Y4PdCu2Zn (R-3m) by HISS+SOC -> volume per atom 22 Å3/atom
C14H4Se12 (P-1) by rVV10 -> volume per atom 17 Å3/atom